DFT results

Compound	Case	Functional	Remark	Result
a-SiO2 with a surface OH coverage of 4.1 per nm²	reaction O-[C4H12NSi]* + AlMe2(OiPr) → O-AlMe(OiPr)* + [C4H12NSi]Me (AlMe2(OiPr) = isopropoxodimethylaluminium) at a full inhibitor layer of bis(dimethylamino)dimethylsilane (bound by SiMe2(NMe2)2 + H* → SiC4H12N* + C2H7N; 2.1 per nm²), in-plane cell area 1.45 nm², pressure of the gas 10 Pa	transition-state theory on r2SCAN+rVV10	not checked against measurements; one patch of a glass that a learned potential made; the slab has a lower form; with estimated vibrations	log10 of the prefactor of the reaction from the adsorbed state in s⁻¹ (250 °C) 13.1; log10 of the rate constant of the reaction from the adsorbed state in s⁻¹ (250 °C) -6.9
C2H2(ads) → CHC(ads) + H(ads) on Si-terminated NiSi2(111)	-	rev-vdW-DF2	-	C-H distance in the transition state (breaking bond) 1.50 Å; magnitude of the transition state's imaginary frequency (rigid slab) 1229 cm-1; net Bader charge on the adsorbate in the transition state -1.72 e; zero-point correction to the forward barrier -0.20 eV
a-In–Ga–Zn–O with cation ratio In:Ga:Zn = 2:3:1	Ga atom (bonded to 4 O at 1.84 to 1.86 Å), pristine, quenched model 1	HSE06 on r2SCAN geometries	such values missed their lab check; a learned potential made the glass	quadrupole coupling C_Q of ⁷¹Ga -7.9 MHz
monoclinic gallium oxide	Ta interstitial (Ta_i), chemical potentials referenced to the elemental phases	HSE	a lower state may be missing; a hybrid suits this metal reservoir poorly; not checked against measurements	formation energy with Fermi level at valence band top (charge +3) -6.34 eV
bare (110) face of tungsten	tetrakis(dimethylamido)hafnium adsorbed on a full inhibitor layer of 2,2,6,6-tetramethyl-3,5-heptanedione (enol) (bound by Hthd → C11H19O2* + ½ H2; 1.3 per nm²), less one molecule per cell,, 1.48 nm² surface unit cell	transition-state theory on rev-vdW-DF2//r2SCAN+rVV10	not checked against measurements; with estimated vibrations	Arrhenius activation energy of molecular desorption (250 °C) 2.80 eV; log10 of the rate constant of molecular desorption in s⁻¹ (150 °C) -9.7; log10 of the rate constant of molecular desorption in s⁻¹ (250 °C) -3.3; log10 of the rate constant of molecular desorption in s⁻¹ (350 °C) 1.0
gaseous MoCl3(NCMe)	name: (acetonitrile)trichloromolybdenum	binary-encounter-Bethe (BEB) theory on Hartree-Fock orbitals with an ωB97M-V threshold	not checked against measurements; Hartree-Fock's electronic state may differ from DFT's	peak total electron-impact ionization cross section 19.9 Å²; electron energy at the peak of the ionization cross section 73 eV
single Au atom on freestanding InSe monolayer with one Se vacancy in the top Se layer	adsorbed from above, 63-atom sheet supercell	HSE06+rVV10 on r2SCAN+rVV10 geometries	-	highest filled level relative to the vacuum (on the atom's side) -4.90 eV; lowest empty level relative to the vacuum (on the atom's side) -4.17 eV
clean α-Al2O3(0001) surface	C atom (bonded to 3 H and C; one of 4 alike) of intact adsorbed SiH3(NiPr2), adsorbed at a surface density of 0.73 × 10¹⁴ per cm²	r2SCAN+rVV10	at best metastable, as a reacted form is lower	bond length C-H 1.09 Å; bond length C-C 1.52 Å; height above the adsorbate-free surface's top heavy atom 2.7 Å